First-principles data

Formula  Space group  System  Functional  Isotropic ¹⁴N hfcc [MHz]  Nitrogen-14 anisotropic hyperfine parameter (A∥ − a)/2 [MHz]  ¹⁴N NQCC [MHz]  Spin-up minus spin-down electron count in the atom's Voronoi cell [electrons]
β-Si3N4  P63/m  Al on Si's site next to interstitial O, charge +1, spin 1, about C1 symmetry, nucleus: N with 3 Si at 1.74 to 1.76 Å, 2.8 Å from the atom with the most spin  DD-PBE0 on HSE06 geometries  4.50  3.96  -1.00  0.141